DFT results

| Formula | Space group | expt. | Theory | Remark | Result |
|---|---|---|---|---|---|
| MgZnGa₂Al₂O₈ | Imm2, no. 44 | - | PBEsol | - | average ε_∞ 3.599; n_∞ (orientational average) 1.897 |
| Bi₆O₈S | R3̄, no. 148 | - | r²SCAN | - | average ε_∞ 6.214; n_∞ (orientational average) 2.493 |
| CsSr₂O₆I | R3, no. 146 | - | PBEsol | - | average ε_∞ 3.320; n_∞ (orientational average) 1.822; optical anisotropy Δn (n_e − n_o) -0.047 |
| LiCd₂GaSe₂S₂ | Fmm2, no. 42 | - | PBEsol | - | average ε_∞ 6.106; n_∞ (orientational average) 2.471 |
| Ca₂LaBiO₆ | R3̄, no. 148 | - | PBEsol | - | average ε_∞ 4.596; n_∞ (orientational average) 2.144 |
| Ba₂SrCaS₄ | P2/m, no. 10 | - | PBEsol | - | average ε_∞ 5.088; n_∞ (orientational average) 2.256 |
| Ba2In2O5 | P4/mmm | - | BLYP | doubtful | average ε_∞ 5.117; n_∞ (orientational average) 2.262 |
| Rb2Li2PbO4 | C2/m | - | EV93 | - | average ε_∞ 3.776; n_∞ (orientational average) 1.943 |
| SrMg₂V₂O₈ | R3m, no. 160 | - | PBEsol | - | average ε_∞ 4.022; n_∞ (orientational average) 2.006; optical anisotropy Δn (n_e − n_o) -0.009 |
| K₂O₆IBr | R3m, no. 160 | - | PBEsol | - | average ε_∞ 3.489; n_∞ (orientational average) 1.868; optical anisotropy Δn (n_e − n_o) -0.149 |
| Mg₃WO₆ | R3̄, no. 148 | - | PBEsol | - | average ε_∞ 4.154; n_∞ (orientational average) 2.038 |
| Sr₅CaHfO₈ | Immm, no. 71 | - | PBEsol | - | average ε_∞ 3.668; n_∞ (orientational average) 1.915 |
| Sc₂CrH₆ | Fm3̄m, no. 225 | - | HLE16 | doubtful | average ε_∞ 14.23; n_∞ (orientational average) 3.772 |
| SrCaZn₂Cl₈ | I4̄, no. 82 | - | PBEsol | - | average ε_∞ 3.374; n_∞ (orientational average) 1.837; optical anisotropy Δn (n_e − n_o) -0.029 |
| AlAsO₄ (aluminium arsenate) | Cmmm, no. 65 | AlAsO4 (trigonal, P3121): refractive index = 1.596 (at 589.6 nm) | LDA | - | average ε_∞ 3.966; n_∞ (orientational average) 1.992 |
| BeSiSb₂ | I4̄2d, no. 122 | - | PBEsol | doubtful | average ε_∞ 13.89; n_∞ (orientational average) 3.727 |
| CaGa2SnO6 | R-3 | - | r²SCAN | - | average ε_∞ 3.333; n_∞ (orientational average) 1.826; optical anisotropy Δn (n_e − n_o) -0.186 |
| Li₄CuCl₅ | R3m, no. 160 | - | PBEsol | - | average ε_∞ 2.948; n_∞ (orientational average) 1.717 |
| Cu₄Al₂InGaO₈ | C2/m, no. 12 | - | PBEsol | doubtful | average ε_∞ 5.706; n_∞ (orientational average) 2.389 |
| Cs₂SiF₆ (cesium fluorosilicate) | Fm3̄m, no. 225 | refractive index = 1.3847 (at 589 nm) | PBEsol | - | average ε_∞ 2.053; n_∞ (orientational average) 1.433; optical anisotropy Δn (n_e − n_o) 0.000 |
| KAg3ZrSe4 | P-43m | - | PBEsol | - | average ε_∞ 5.542; n_∞ (orientational average) 2.354; optical anisotropy Δn (n_e − n_o) 0.000 |
| ordered NaBr₀.₂₅Cl₀.₇₅ | Pm3̄m, no. 221 | - | PBEsol | - | average ε_∞ 2.656; n_∞ (orientational average) 1.630; optical anisotropy Δn (n_e − n_o) 0.000 |
| Ca2Pb2Te3S | I4/mmm | - | PBEsol | doubtful | average ε_∞ 15.99; n_∞ (orientational average) 3.998 |
| BaSeS | Cc, no. 9 | - | PBEsol | doubtful | average ε_∞ 6.902; n_∞ (orientational average) 2.627 |